Simulation summary

Calculations on SiGe5N8 (space group Pm, no. 6) with PET-OMat-S (machine-learned potential) yield a cell volume per atom of 12.3 Å³ per atom.